- lone Mo atom adsorbed on Ru(0001) with both in-plane lattice constants expanded by 3%: transition-state theory on r2SCAN+rVV10 (remark: not checked against measurements) jump rate per path along the easiest diffusion direction at 25 °C 1600 s⁻¹, jump rate per path along the easiest diffusion direction at 100 °C 110000 s⁻¹, jump rate per path along the easiest diffusion direction at 250 °C 1.5e+07 s⁻¹, jump rate per path along the easiest diffusion direction at 400 °C 2.2e+08 s⁻¹
- Mo adatom (single) on Mo(110), top layer Mo_3Ga in composition: transition-state theory on RPBE with r2SCAN+rVV10's prefactor (remark: not checked against measurements; the added element's arrangement is assumed) jump rate per path along the easiest diffusion direction at 25 °C 2e-09 s⁻¹, jump rate per path along the easiest diffusion direction at 100 °C 3.5e-05 s⁻¹, jump rate per path along the easiest diffusion direction at 250 °C 2.5 s⁻¹, jump rate per path along the easiest diffusion direction at 400 °C 1200 s⁻¹
- a single Ru adatom on Cu(111) with Pd in a quarter of its top layer: transition-state theory on r2SCAN+rVV10 (remark: not checked against measurements; the added element's arrangement is assumed) jump rate per path along the easiest diffusion direction at 25 °C 3e+08 s⁻¹, jump rate per path along the easiest diffusion direction at 100 °C 1.7e+09 s⁻¹, jump rate per path along the easiest diffusion direction at 250 °C 1.2e+10 s⁻¹, jump rate per path along the easiest diffusion direction at 400 °C 3.5e+10 s⁻¹
- a single Cu adatom on W(110) with Ta in a quarter of its top layer: transition-state theory on PBEsol with r2SCAN+rVV10's prefactor (remark: not checked against measurements; the added element's arrangement is assumed) jump rate per path along the easiest diffusion direction at 25 °C 7700 s⁻¹, jump rate per path along the easiest diffusion direction at 100 °C 370000 s⁻¹, jump rate per path along the easiest diffusion direction at 250 °C 3.1e+07 s⁻¹, jump rate per path along the easiest diffusion direction at 400 °C 3.5e+08 s⁻¹
- Cu/Cu(1 ML)/Co(0001) with the overlayer pseudomorphic, single adatom: transition-state theory on RPBE (remark: not checked against measurements; the added element's arrangement is assumed; only a scale, as the barrier is under 3 kT) jump rate per path along the easiest diffusion direction at 25 °C 3.3e+11 s⁻¹, jump rate per path along the easiest diffusion direction at 100 °C 4.6e+11 s⁻¹, jump rate per path along the easiest diffusion direction at 250 °C 6.8e+11 s⁻¹, jump rate per path along the easiest diffusion direction at 400 °C 8.3e+11 s⁻¹
- Co/β-Mo2N(001) (single adatom, clean surface): transition-state theory on rev-vdW-DF2 (remark: the same calculation in r2SCAN+rVV10 missed its lab check on barriers) jump rate per path along the easiest diffusion direction at 25 °C 0.00058 s⁻¹, jump rate per path along the easiest diffusion direction at 100 °C 0.84 s⁻¹, jump rate per path along the easiest diffusion direction at 250 °C 3400 s⁻¹, jump rate per path along the easiest diffusion direction at 400 °C 330000 s⁻¹
- a single H adatom on Ag(111): transition-state theory on RPBE with r2SCAN+rVV10's prefactor (remark: the same calculation in r2SCAN+rVV10 missed its lab check on barriers; only a scale, as the barrier is under 3 kT) jump rate per path along the easiest diffusion direction at 250 °C 1.3e+12 s⁻¹, jump rate per path along the easiest diffusion direction at 400 °C 2.2e+12 s⁻¹
- single Ir atom adsorbed on Rh(110): transition-state theory on RPBE with PBEsol's prefactor (remark: the same calculation in r2SCAN+rVV10 missed its lab check on barriers; functionals disagree on its spin) jump rate per path along the easiest diffusion direction at 25 °C 11 s⁻¹, jump rate per path along the easiest diffusion direction at 100 °C 1900 s⁻¹, jump rate per path along the easiest diffusion direction at 250 °C 640000 s⁻¹, jump rate per path along the easiest diffusion direction at 400 °C 1.6e+07 s⁻¹